Formula	Space group	Theory	ħω_p [eV]	Root-mean-square Fermi velocity [×10⁵ m/s]	ρλ [×10⁻¹⁶ Ω m²]	Plasma frequency along the direction where it is lowest [eV]	max. plasma freq. [eV]	Resistivity–mean free path product along the best axis [×10⁻¹⁶ Ω m²]
Ni5BaSi2	No. 71	DFT-r2SCAN	3.44	3.42	15.9	2.80	4.18	12.9
Cu3Al	I4/mmm	DFT-r2SCAN	8.47	10.4	7.47	8.08	8.66	7.42
AgMgLa	No. 187	DFT-r2SCAN	3.31	4.35	20.8	3.25	3.34	20.1
Al5HfMg2	No. 139	DFT-r2SCAN	4.94	7.02	15.2	4.73	5.04	14.8
CuSc4C2Sb	No. 187	DFT-r2SCAN	4.03	5.59	19.6	1.05	4.88	13.6
NiSc6S4	Cmcm	DFT-r2SCAN	2.32	2.87	28.8	2.01	2.79	21.2
AlTa4GeC2	No. 187	DFT-r2SCAN	4.56	6.03	15.4	2.07	5.39	11.2
PtPd6Nb2	No. 12	DFT-r2SCAN	3.16	3.32	18.3	2.75	3.37	15.6
MnCu4Au	Cmmm	DFT-r2SCAN	5.29	6.42	12.0	5.13	5.45	11.1
V4C2SbAs	No. 187	DFT-r2SCAN	3.12	3.43	18.3	2.08	3.53	14.4
Zn6Mn	No. 166	DFT-r2SCAN	5.18	7.60	14.9	3.40	5.87	11.8
Sc4TcTl3	P4/mmm	DFT-r2SCAN	3.83	4.37	17.2	2.82	4.25	15.2
Zn3AgSr2Si4	No. 115	DFT-r2SCAN	4.60	7.10	18.8	2.20	5.42	13.9
Y2Au2Zn	P4/mbm	DFT-r2SCAN	4.45	4.56	12.5	3.97	5.29	7.92
Ba2ScP2	Ibam	r²SCAN+rVV10	2.10	2.67	32.1	1.92	2.32	25.9
GaZn2Sc6	No. 71	DFT-r2SCAN	1.60	1.55	33.8	1.40	1.75	28.8